DFT results

1. monoclinic CuF<sub>7</sub>GaNa<sub>2</sub> (C2/c): hybrid DFT (HSE06) computed E<sub>g</sub> (direct) 4.74 eV
2. tetragonal Cu<sub>2</sub>GaNiS<sub>4</sub> (I-42m): DFT (r2SCAN) principal component of the electric field gradient at the sulfur site 5.11 ×10²¹ V/m², EFG asymmetry parameter η at the S site 0.33, absolute value of the nuclear quadrupole coupling constant of sulfur 8.57 MHz, highest ν<sub>NQR</sub>(S) 4.36 MHz
3. cubic EuGePt (P2<sub>1</sub>3): DFT (r2SCAN) imaginary part of the dielectric constant due to interband transitions at 3 eV 13, imaginary part of the dielectric constant due to interband transitions at 5 eV 5.3
4. rhombohedral As<sub>3</sub>InZn<sub>4</sub> (R-3m): DFT (r2SCAN) color coordinate L* 74, color coordinate a* 1, yellowness (b*) -3, chroma (C*<sub>ab</sub>) 3
5. orthorhombic KMnNaO<sub>2</sub> (Cccm): r²SCAN+U absolute value of the nuclear quadrupole coupling constant of manganese 33.2 MHz, highest ν<sub>NQR</sub>(Mn) 9.72 MHz
6. rhombohedral F<sub>6</sub>InTa (R-3m): DFT (r2SCAN) energy separation ΔE to the next valence band 2.97 eV
7. tetragonal Ta2Co2RuIrZn2 (#115): DFT (r2SCAN) magnitude of m<sub>s</sub>(Ru) with SOC 0.19 Bohr magnetons, total spin magnetic moment with spin-orbit coupling 0.13 μB per formula unit
8. Ti3BiH (Pm-3m): DFT (r2SCAN) N(E<sub>F</sub>) 0.62 per eV per atom
9. trigonal Ba<sub>12</sub>Ca<sub>3</sub>O<sub>36</sub>Ru<sub>8</sub>Sr (P-3m1): r²SCAN shifted to the HSE06 gap n<sub>o</sub>(589 nm) 2.30, RI at 589 nm (along c) 2.53
10. tetragonal Gd<sub>2</sub>IrO<sub>2</sub>OsP<sub>2</sub> (P-4m2): DFT (r2SCAN) N(E<sub>F</sub>) 0.14 per eV per atom
11. Mn2NbGa (Fm-3m): DFT (r2SCAN) ε<sub>1</sub> at 633 nm -0.87, imaginary dielectric function ε<sub>2</sub>(633 nm) 21
12. tetragonal AuK<sub>5</sub>O<sub>2</sub>Pd (P4/mmm): r²SCAN+rVV10 number of 3p electrons per potassium atom in filled states 5.9, occupied K 3p band centre relative to the VBM -14.57 eV, number of 4d electrons per palladium atom in filled states 9.2, occupied Pd 4d band centre relative to the VBM -1.55 eV, number of 5d electrons per gold atom in filled states 9.9, occupied Au 5d band centre relative to the VBM -4.14 eV
13. cubic Fe<sub>16</sub>Hf<sub>6</sub>Si<sub>7</sub> (Fm-3m): DFT (r2SCAN) shortest Fe–Si bond length 2.36 Å, shortest Hf–Fe bond length 2.84 Å
14. rhombohedral HfSb<sub>2</sub>Sr (R-3m): r²SCAN+rVV10 N(E<sub>F</sub>) 0.17 per eV per atom
15. monoclinic BaS<sub>4</sub>Ti (C2/c): r²SCAN+rVV10 CBM effective mass 3.30 mₑ
16. hexagonal AgGa<sub>3</sub>Ge<sub>2</sub>La<sub>3</sub> (P-62m): DFT (r2SCAN) bare conduction-electron plasma energy E<sub>p</sub> 2.70 eV, lowest of the three principal unscreened plasma energies 2.49 eV, lowest plasmon energy 12.85 eV, −ε<sub>1</sub>/ε<sub>2</sub> at 633 nm 0.04, solar absorptance at zero transmittance 41 %, T<sub>lum</sub> (film thickness 10 nm) 17 %